an adlayer of NH on N/Ti-terminated TiN(100), 1.07 nm² cell
functional: rev-vdW-DF2
remark: not checked against measurements; the surface itself rearranges
mean formation energy per adsorbate (8.4 per nm², against NH3(g) and H2(g)): 0.91 eV
mean formation energy per adsorbate (9.3 per nm², against NH3(g) and H2(g)): 0.95 eV